An O atom (bonded to 2 In and 1 Ga; 3.61 Å from the defect) at an O vacancy holding one H (charge -1; as H on metal; the missing O was bonded to 4 In; nearest metals In at 2.0 Å, In at 2.1 Å, In at 2.2 Å, In at 2.8 Å and Ga at 3.3 Å) in amorphous oxide of In and Ga in the atomic ratio 1:2 was studied in r²SCAN (remark: such values missed their lab check; a learned potential made the glass; metals trap two of the electrons, and in HSE06 such forms are almost never as stable as charge +1), where its ¹⁷O quadrupolar coupling constant C_Q equals 5.88 MHz and its asymmetry parameter of the nuclear quadrupole interaction equals 0.80.

Within ωB97X-D3(BJ), gaseous Mo(NtBu)F2 (name: (tert-butylimido)difluoromolybdenum) is found to have an interatomic distance d(Mo-N) of 1.694 angstrom, a distance between the central Mo atom and a coordinating F atom of 1.897 angstrom, a F-Mo-F bond angle of 122 deg and a θ(F–Mo–N) of 119 deg.

Within RPBE ΔSCF on r2SCAN+rVV10 geometries, a C atom (bonded to H and 2 C, and to Ru of the surface; one of 2 alike) of intact adsorbed thiophene on bare RuAl(110) surface (adsorbed at a surface density of 1.00 × 10¹⁴ per cm²) (remark: its lab check passed, but had no case like this; at best metastable, as a reacted form is lower) is found to have a BE(C 1s) relative to the Fermi edge with single-line experimental calibration of 284.16 eV.

an isolated pair of neutral P and Ar atoms (lowest electronic state found, spin-unrestricted) was studied in scalar-relativistic MP2 (remark: unlike r2SCAN's), where its net unpaired electron count at an internuclear distance of 0.15 Å equals 1, its net unpaired electron count at an internuclear distance of 0.9 Å equals 1 and its net unpaired electron count at an internuclear distance of 2.2 Å equals 3.

Within LAK on r2SCAN geometries, an O atom (neighbours Zn at 1.88 Å (which has 4 O), Zn at 1.97 Å (4 O), In at 2.06 Å (4 O); H at 2.29 Å; 2.29 Å from the defect) with the most spin in its sphere at interstitial H (charge 0; as H on metal; nearest metals Zn at 1.7 Å, In at 2.1 Å, In at 3.0 Å, In at 3.1 Å and In at 3.2 Å) in amorphous oxide of In and Zn in the atomic ratio 5:1 (remark: a learned potential made the glass; the structure isn't a minimum in HSE06; this form is never the stable one in HSE06) is found to have a s-like net spin within the atom's PAW radius of 0.007 electrons and a spin-up minus spin-down p occupancy of the atom's PAW sphere of 0.286 electrons.

the gas-phase DI channel e⁻ + MoO2Cl2 → 2e⁻ + MoOCl2⁺ + O was studied in ωB97M-V//ωB97X-D3(BJ) (remark: not checked against measurements), where its thermodynamic threshold (T = 0 K) equals 15.09 eV.

Within r2SCAN on r2SCAN+rVV10 geometries, a C atom (bonded to H, 2 C and Ru; C-C 1.45 to 1.46 Å, C-Ru 2.09 Å) of intact adsorbed Ru(EtCp)2 on bare Rh(111) (coverage 1.01 per nm²) (remark: partly dissociated, with a bond stretched by over 18%) is found to have a Bader atomic charge q(C) in the electronic ground state of -0.07 e, a QTAIM charge of C in the presence of the core hole, including the hole's charge of -1.17 e and a screening electrons gained by the adsorbate with the core hole (Bader count, which overstates charge transfer) of 0.88.

Within rev-vdW-DF2, the band of the symmetric N-H stretch of NH2 bonded to Ge (one mode per cell) at the reacting site after the step NH3(g) → NH2* + H* (at the two atoms of one dimer (bare Ge and bare Ge)) on otherwise H-terminated Si(001)-2×1 (2.4 nm² surface cell) (remark: the product may have lower forms) is found to have a mean internuclear distance r of the bonds taking part in the stretch of 1.024 angstrom.

Within ωB97M-V//PBE0-D3(BJ), the gas-phase reaction V(nPr)4 → VH(nPr)3 + propene (remark: not checked against measurements) is found to have an enthalpy change of the reaction at 298 K of 120.3 kJ/mol, a Gibbs free energy change of the reaction at 298 K and 1 bar of 65 kJ/mol, a Gibbs free energy change of the reaction at 500 K and 1 bar of 25 kJ/mol and a Gibbs free energy change of the reaction at 700 K and 1 bar of -15 kJ/mol.

Within r²SCAN, the point defect As_Si in α-quartz SiO2 (lowest formation energy configuration for each q) (remark: not checked against measurements) is found to have an algebraically smallest eigenvalue of P_ij, the elastic dipole tensor, in the -1 charge state with E_F at the valence-band edge (positive if the crystal expands) of 2.5 eV, an intermediate principal value of the elastic dipole tensor (positive = expansive) for charge state -1, Fermi level at the VBM of 3.9 eV and a largest principal elastic dipole component, q = -1, Fermi level referenced to and set at the VBM (positive sign for lattice dilation) of 7.7 eV.

the gas-phase dissociative ionization e⁻ + SiI3 → SiI2⁺ + I + 2 e⁻ was studied in B2GP-PLYP-D3(BJ)//ωB97X-D3(BJ) (remark: not checked against measurements), where its thermodynamic threshold (T = 0 K) equals 10.21 eV.

Within optB88-vdW//rev-vdW-DF2, NH3 adsorbed on Si-terminated TaSi2(10-12) (remark: the same calculation in rev-vdW-DF2 missed its lab check) is found to have an adsorption energy ΔE_ads (exothermic negative) of -0.87 eV.